Task: estimate the PBEsol result for a neutral Cl vacancy in Rb2ZnNiCl6 [P-3] (30-atom cell).
Answer: calculated energy gap between occupied and unoccupied states 0.019 eV

Task: estimate the PBEsol result for a (1 0 0)-oriented surface of Te8Se [C2] (11.1 Å thick layer).
Answer: nearest-neighbor distance averaged over all atoms 2.778 angstrom, film thickness t from the outermost nuclear positions 9.404 angstrom and minimum interatomic distance 2.588 angstrom

Task: estimate the PBEsol result for Pb2Si2GeC3 [Fmm2].
Answer: calculated density 7.282 g/cm³, nearest-neighbor distance averaged over all atoms 2.058 angstrom, a-axis length 6.524 angstrom, unit-cell parameter b 7.378 angstrom, lattice constant c 10.98 angstrom and mean separation ⟨d⟩ between germanium and its 4 closest neighbors 2.520 angstrom

Task: estimate the r²SCAN result for As(Se) (next to 1 Mo and 2 Ta) in a sheet of TaMoSe4 (substitution level 1/24).
Answer: work function Φ 5.6 eV